DFT results

We ran r²SCAN+D3(BJ) on a phosphorus-for-nitrogen substitution (next to 1 S and 1 V) in VS₂N₃Cl₂ in P1̄, #2 (16.7% P substitution) (remark: doubtful: differences from other cells or methods may come from unequal k-meshes, smearings or other settings) and found that its highest spin moment of any atom is 0.873 μ_B.